Computed values

HCOOH on CO/Ru(10-15) at a precoverage of 8.9 CO/nm², 1.35 nm² cell by rev-vdW-DF2 (remark: the layer rearranges into a higher form than its reference, and a lower one may exist; the search may have missed a lower arrangement of the layer) -> shortest O–Ru bond length between adsorbate and surface 2.18 angstrom, maximum O-C bond length within the adsorbate 1.30 angstrom, C–H bond length in the adsorbate 1.10 angstrom, O–H bond length in the adsorbate 1.00 angstrom